Simulation summary

Q: What does r2SCAN give for an extra Rh atom in amorphous sp²-bonded BN (charge 0, mean over cells' lowest sites) (remark: the glass is a bond-switching model; the guest binds to a flaw of the glass in some cells)?
A: The Bader charge of Rh is 0.21 e and the total magnetisation is 1 μ_B.

Task: estimate the r2SCAN result for an extra Rh atom in amorphous TiO2 (charge +3, mean over cells' lowest sites) (remark: a learned potential made the glass).
Answer: Bader charge of Rh 1.40 e and total magnetisation 0.0 μ_B

Q: What does r2SCAN give for interstitially incorporated Rh in amorphous Sc$_2$O$_3$ (charge -1, mean over cells' lowest sites) (remark: a learned potential made the glass)?
A: The Bader charge of Rh is -0.34 e and the total magnetisation is 0.0 μ_B.

Task: estimate the r2SCAN result for Rh migration by the vacancy mechanism in NbC in Fm-3m (on Nb's site, paired with a vacancy of Nb).
Answer: Bader charge on Rh at the saddle point 0.30 e, local magnetic moment on Rh in the transition state 0 μ_B, V$_{rel}$ (saddle point) 3.9 Å3 and d$_{min}$(Rh-C) at the TS 1.99 Å

Q: What does r2SCAN give for interstitially incorporated Rh in amorphous ZrO$_2$ (charge +3, mean over cells' lowest sites) (remark: a learned potential made the glass)?
A: The Bader charge of Rh is 1.33 e and the total magnetisation is 0.0 μ_B.

Q: What does r2SCAN give for interstitially incorporated Rh in amorphous MgSiO$_3$ (charge +3, mean over cells' lowest sites) (remark: a learned potential made the glass)?
A: The Bader charge of Rh is 1.40 e and the total magnetisation is 0.0 μ_B.

Task: estimate the r2SCAN result for interstitially incorporated Rh in amorphous GeSe (charge +2, mean over cells' lowest sites) (remark: a learned potential made the glass).
Answer: Bader charge of Rh -0.17 e and total magnetisation 1 μ_B

Task: estimate the r2SCAN result for interstitially incorporated Rh in amorphous Y$_2$Si$_2$O$_7$ (charge -1, mean over cells' lowest sites) (remark: a learned potential made the glass).
Answer: Bader charge of Rh -0.55 e and total magnetisation 0.0 μ_B

Q: What does r2SCAN give for an extra rhodium atom in compacted amorphous SiO$_2$ (charge +1, mean over cells) (remark: the glass is a bond-switching model)?
A: The Bader charge of Rh at the transition state of migration is 0.71 e, the net spin moment at the migration saddle point is 2 μ_B, the d$_{NN}$(Rh) at the migration transition state is 2.19 Å and the network deformation energy of the glass in the activated state of the diffusion hop is 0.66 eV.